Simulation summary

Within HSE, a (111) film of YbTl3 (about 8 Å thick, with In for the outermost Tl) (remark: doubtful) is found to have an electronic DOS in a window of about ±0.2 eV centered on the Fermi energy of 0.516 states/eV per atom. tetragonal Hf2CN [I41/amd] was studied in rev-vdW-DF2, where its electronic DOS in a window of about ±0.2 eV centered on the Fermi energy equals 0.208 states/eV per atom. Within optPBE-vdW, a film with its surfaces parallel to the (101) planes of MgZr2Au3 (about 12 Å thick ({301} on the underlying tetragonal axes), with Hg for the outermost Au) is found to have an electronic DOS in a window of about ±0.2 eV centered on the Fermi energy of 0.822 states/eV per atom. Within optB88-vdW, orthorhombic Sr2Pd2Al(100) surface [Fdd2] (7.7 Å film) is found to have an electronic DOS in a window of about ±0.2 eV centered on the Fermi energy of 0.715 states/eV per atom. tetragonal Co5Pd [P4/mmm] was studied in GGA-PBEsol, where its electronic DOS in a window of about ±0.2 eV centered on the Fermi energy equals 1.128 states/eV per atom, its spin polarization ratio near the Fermi energy equals -72.88 %, its Hill-averaged shear modulus GH equals 102.2 GPa, its polycrystalline Young's modulus (Hill) equals 266.9 GPa, its C11 equals 394.9 GPa and its C12 equals 95.12 GPa. Within GGA-PBEsol, the (11-20) surface of Hf4SbAsP2 [P-6m2] (9.3 Å film) is found to have an electronic DOS in a window of about ±0.2 eV centered on the Fermi energy of 0.465 states/eV per atom. Within r2SCAN+rVV10, HfZr4Ag [P4/mmm] is found to have an electronic DOS in a window of about ±0.2 eV centered on the Fermi energy of 1.042 states/eV per atom. Within r²SCAN, LaCuAlSi2 [I-4m2] is found to have an electronic DOS in a window of about ±0.2 eV centered on the Fermi energy of 0.403 states/eV per atom. Within r²SCAN, TbPo [Fm-3m] is found to have an electronic DOS in a window of about ±0.2 eV centered on the Fermi energy of 3.271 states/eV per atom, a mean Fermi speed of 1.151 10⁵ m/s, a spin polarization ratio near the Fermi energy of -82.62 % and a max. atomic spin moment ms of 5.586 μB. Within GGA-PBEsol, a freestanding sheet of orthorhombic TaMoSe4 [Pmma] (4 layers) is found to have an electronic DOS in a window of about ±0.2 eV centered on the Fermi energy of 0.595 states/eV per atom. Within HSE, a film with its surfaces parallel to the (110) planes of IrRhZnSn (about 9 Å thick, with Co for the outermost Ir) is found to have an electronic DOS in a window of about ±0.2 eV centered on the Fermi energy of 0.239 states/eV per atom, a spin polarization ratio near the Fermi energy of -22.88 % and a max. atomic spin moment ms of 1.844 μB. tetragonal MgZr2Rh(110) surface [P4mm] (4.6 Å film) was studied in v2-sregTM (remark: doubtful), where its electronic DOS in a window of about ±0.2 eV centered on the Fermi energy equals 0.909 states/eV per atom. Within HISS+SOC, the (10-10) surface of HgBi2 [P-3m1] (15.6 Å film) is found to have an electronic DOS in a window of about ±0.2 eV centered on the Fermi energy of 0.347 states/eV per atom. Within GGA-PBEsol, a film with its surfaces parallel to the (10-10) planes of Zr2NiZn3 (about 9 Å thick (on the ordered crystal's own axes), with Hg for the outermost Zn) is found to have an electronic DOS in a window of about ±0.2 eV centered on the Fermi energy of 0.977 states/eV per atom, a spin polarization ratio near the Fermi energy of -1.11 % and a max. atomic spin moment ms of 0.282 μB. Within r2SCAN+SOC, the (101) surface of CuInSn [P42/mmc] (3.6 Å film) is found to have an electronic DOS in a window of about ±0.2 eV centered on the Fermi energy of 0.464 states/eV per atom. hexagonal Pd6Ge2As(10-10) surface [P-62m] (17.8 Å film) was studied in HSE03, where its electronic DOS in a window of about ±0.2 eV centered on the Fermi energy equals 0.194 states/eV per atom. Within GGA-PBEsol, tetragonal Sc3Ru2Pt(110) surface [P4/mmm] (9.1 Å film) is found to have an electronic DOS in a window of about ±0.2 eV centered on the Fermi energy of 0.805 states/eV per atom. Within HSEsol, orthorhombic CoPt2Ni(110) surface [Pmm2] (4.3 Å film) (remark: doubtful: the cells may be in different spin or electronic states, so their differences needn't come from the stated change) is found to have an electronic DOS in a window of about ±0.2 eV centered on the Fermi energy of 0.296 states/eV per atom, a spin polarization ratio near the Fermi energy of -3.35 % and a max. atomic spin moment ms of 2.442 μB. Within r²SCAN, a (100) film of ScGeTe (about 10 Å thick (on the ordered crystal's own axes), with Se for the outermost Te) (remark: doubtful: this method may have relaxed the cell to another structure than the given one) is found to have an electronic DOS in a window of about ±0.2 eV centered on the Fermi energy of 0.397 states/eV per atom. Within GGA-PBEsol, tetragonal AuAg8(110) surface [I4/mmm] (18.2 Å film) is found to have an electronic DOS in a window of about ±0.2 eV centered on the Fermi energy of 0.261 states/eV per atom. Within AM05, HfNb2Sb [Cmcm] is found to have an electronic DOS in a window of about ±0.2 eV centered on the Fermi energy of 0.708 states/eV per atom. Within GGA-PBEsol, the (100) surface of LiFeN [Pmn21] (7.1 Å film) is found to have an electronic DOS in a window of about ±0.2 eV centered on the Fermi energy of 0.429 states/eV per atom, a spin polarization ratio near the Fermi energy of -30.32 % and a max. atomic spin moment ms of 2.027 μB. Within GGA-PBEsol, tetragonal FeNi5(110) surface [P4/mmm] (10.4 Å film) is found to have an electronic DOS in a window of about ±0.2 eV centered on the Fermi energy of 1.298 states/eV per atom, a spin polarization ratio near the Fermi energy of -75.76 % and a max. atomic spin moment ms of 3.020 μB. Within HSE06+D3(BJ), a freestanding sheet of rhombohedral RhSb3S8 [R-3m] (1 layer) is found to have an electronic DOS in a window of about ±0.2 eV centered on the Fermi energy of 0.310 states/eV per atom.